Calculated properties

* 4H SiC (10-10) on a hexagonal GaN (10-10) substrate: r²SCAN+rVV10 work of separation 2.61 J/m², shortest distance across 1.58 Å, interface dipole 0.583 eV
* I41/amd Sn(110) on Pm-3m PrHg(111), fit 3: r²SCAN+rVV10 work of separation 2.23 J/m², shortest distance across 2.89 Å, contact potential 1.86 eV
* hexagonal ZnO (10-10) on an orthorhombic BaCO3 (001) substrate: r²SCAN+rVV10 work of separation 1.12 J/m², shortest distance across 2.13 Å, interface dipole 3.30 eV
* I4/mmm In(101) on P63/mmc Ti2AlN(0001): r²SCAN+rVV10 work of separation 3.08 J/m², shortest distance across 2.83 Å, contact potential -0.918 eV
* P4/mmm MnPd(110) on Im-3m W(110): r²SCAN+rVV10 work of separation 4.11 J/m², shortest distance across 2.60 Å, contact potential -0.662 eV
* cubic HfN (100) on a cubic ZrRu (100) substrate: r²SCAN+rVV10 work of separation 5.29 J/m², shortest distance across 2.10 Å, contact potential -1.88 eV
* P63/mmc SrAgP(10-10) on P4/nmm SnO(001): r²SCAN+rVV10 work of separation 0.466 J/m², shortest distance across 2.61 Å, interface dipole -0.386 eV
* Fm-3m HoN(100) on Fd-3m Ge(111): r²SCAN+rVV10 work of separation 1.31 J/m², shortest distance across 1.97 Å, interface dipole -1.41 eV
* P63/mmc TlInS2(0001) on P63/mmc BN(0001): r²SCAN+rVV10 work of separation 0.204 J/m², shortest distance across 3.51 Å, interface dipole 0.250 eV
* orthorhombic ThSe2 (100) on a tetragonal NaMgAs (001) substrate: r²SCAN+rVV10 work of separation 0.414 J/m², shortest distance across 2.93 Å, interface dipole 2.14 eV
* trigonal Sc2C (0001) on a rhombohedral Y2C (0001) substrate: r²SCAN+rVV10 work of separation 2.23 J/m², shortest distance across 3.41 Å, contact potential 0.439 eV
* Fm-3m ThO2(110) on Immm LiC(011): r²SCAN+rVV10 work of separation 1.29 J/m², shortest distance across 1.79 Å, interface dipole -0.749 eV